HSE06 predicts that the neutral O interstitial (O$_{\mathrm{i}}$) in PBr$_{5}$ (space group Pbcm, #57) (48-atom simulation cell, Br-rich chemical potentials) (remark: doubtful: it includes the strain energy of another functional's geometry) has a defect formation energy of 1.41 eV.
r²SCAN+SOC predicts that the neutral C interstitial (C$_{\mathrm{i}}$) in Pt$_{6}$RhRu (space group P4/mmm, #123) (supercell size: 32 atoms, reference: pure elements) (remark: doubtful: it includes the strain energy of another functional's geometry) has a defect formation energy of 1.65 eV.
LDA predicts that neutral interstitial Br (Br$_{\mathrm{i}}$) in ReCl$_{2}$Br$_{2}$ (space group Immm, #71) (supercell size: 30 atoms, reference: pure elements) (remark: doubtful: it includes the strain energy of another functional's geometry) has a defect formation energy of 0.31 eV.
PBEsol predicts that the neutral H interstitial (H$_{\mathrm{i}}$) in GaAgSc (space group P$\bar{6}$m2, #187) (supercell size: 36 atoms, reference: pure elements) has a defect formation energy of 0.07 eV.
PBEsol gives a neutral Hf vacancy defect (Vac$_{\mathrm{Hf}}$) in Al$_{5}$CuHf (space group P4/mmm, #123) (supercell size: 28 atoms, reference: pure elements) a defect formation energy of 1.38 eV.
r²SCAN predicts that a neutral Se vacancy defect (Vac$_{\mathrm{Se}}$) in NpAsSe (space group P4/nmm, #129) (supercell size: 24 atoms, reference: pure elements) (remark: doubtful: it includes the strain energy of another functional's geometry) has a defect formation energy of 3.61 eV.
r²SCAN predicts that a neutral Ag-on-Bi antisite defect (Ag$_{\mathrm{Bi}}$) (site 2 of 2) in Bi$_{2}$AgPtO$_{6}$ (space group R3, #146) (supercell size: 30 atoms, reference: pure elements) (remark: doubtful: it includes the strain energy of another functional's geometry) has a defect formation energy of 2.70 eV.
r²SCAN gives the neutral O interstitial (O$_{\mathrm{i}}$) in CuPd$_{14}$Pt (space group Amm2, #38) (supercell size: 48 atoms, reference: pure elements) a defect formation energy of 0.82 eV.